Simulation summary

At the r2SCAN level, the (100) surface of CaCl2 [Pa-3] (remark: perhaps lowered by a distortion) shows a γ_surf of 0.3 J m⁻².
At the r2SCAN+rVV10 level, Na₂Zn₇Sn₂As₈ [P4̄m2] shows a K0 of 59 GPa.
At the r2SCAN+rVV10 level, MgF₂ [P2/m] shows a K0 of 56 GPa. Experiment gives MgF2 (rutile, P42/mnm) a bulk modulus of 100.13 GPa (single crystal, 293 K, isothermal, Hill average from single-crystal constants, ultrasonic pulse).
According to r2SCAN, Hf₄OsIrPd₂Sn₂AsTe [R3m] has a density ρ of 11.80 g/cc, a ΔE vs. competing phases of 114 meV atom⁻¹ and an energy of cohesion of 5.79 eV/atom.
According to r2SCAN+rVV10, Cs₂Sc₁₅In₁₅Te₃₂ [R3̄m] has a net magnetization of 0.0 μB/atom.
At the r2SCAN+U level, La₅Mo₂O₁₂ [C2] shows a K0 of 136 GPa.
At the r2SCAN+rVV10 level, Ba₄Nd₄Cd₄HF [I4̄] shows an atomic volume of 32 Å3/atom.
At the r2SCAN level, Pt₅AgP [P4/mmm] shows an atomic volume of 16 Å3/atom.
According to r2SCAN, CaLa₈Ru₂₇Si₁₇C [Amm2] has an atomic volume of 16 Å3/atom.
According to r2SCAN+rVV10, the (010) facet of Zn₂SnGeN₄ [Pc] has a γ_surf of 2.0 J m⁻².
According to r2SCAN, the (20-21) surface of Fe12CN2 [P312] has a γ_surf of 2.1 J m⁻².
According to r2SCAN, TaV₂C [Cmcm] has a density ρ of 10.39 g/cc, a ΔE vs. competing phases of 51 meV atom⁻¹, an energy of cohesion of 6.64 eV/atom and a DOS at the Fermi level of 0.36 per eV per atom.
At the r2SCAN level, Li₃Ti₃V₅Co₈Ge₈ [R3m] shows a shear modulus of elasticity of 101 GPa and an E of 254 GPa.
At the r2SCAN level, Sr2Ti6N9 [P-31m] shows a formation energy per atom of -1.6 eV/atom.
According to an optimally tuned hybrid with spin-orbit coupling, Mg13TeS12 [C2/m] has a calculated bandgap of 2.3 eV.
At the r2SCAN+rVV10 level, the (0001) facet of NiTe₃ [P3̄m1] (spin polarisation off) shows a vacuum work function of 4.7 eV.